Computed values

DFT-LDA run on KLi2PS4 [I-42m] finished: elastic constant C13 = 22.17 GPa, elastic constant C33 = 44.69 GPa, elastic constant C44 = 15.96 GPa, Poisson's ratio (Hill average) = 0.285, longitudinal speed of sound in a polycrystal = 5.199 km/s, transverse speed of sound in a polycrystal = 2.851 km/s
DFT (PBEsol) run on LaScAl2O6 [R3] finished: formation energy = -3.36 eV per atom
PET-OMat-S (machine-learned potential) run on Nd2SbO2 [I4/mmm], -1% biaxial strain in the (110) plane finished: volume = 21.8 Å³ per atom
DFT (PBEsol) run on GaAl2N3 [P3m1], P3m1 order with 17% unlike pairs finished: formation energy = -1.17 eV per atom
revPBE run on ReMn5Pt2 [Amm2], -2.4% uniaxial strain along [001] finished: calculated band gap = 0.00 eV
DFT (PBEsol) run on TiHfCN [P4/mmm], -2% biaxial strain in the (001) plane finished: lattice constant a = 3.045 Å, lattice constant c = 4.490 Å, density = 10.07 g/cm³, mean distance to the nearest neighbour = 2.153 Å, shortest distance from C to its first shell of neighbours = 2.153 Å, longest distance from C to its first shell of neighbours = 2.245 Å
GW (G0W0@PBE) run on ordered GaP0.5As0.5 [Pmn21], +1% biaxial strain in the (001) plane finished: calculated smallest direct gap = 1.732 eV; vs lab value: GaP0.5As0.5 (alloy, F-43m): smallest direct gap = 2.04 eV (polycrystal, 1e+17 carriers per cm³, 300 K, electroreflectance)
PET-MAD-S 1.6 (machine-learned potential) run on Li2PdIn [F-43m], on the lattice of Li2PdAl (remark: without LO-TO splitting) finished: highest zone-center phonon = 438 cm⁻¹